When TaMoIn6 in P4/mmm (under biaxial strain of +1.5% in the (100) plane) is calculated with DFT (PBE), the mean atomic volume is 21.3 Å3/atom.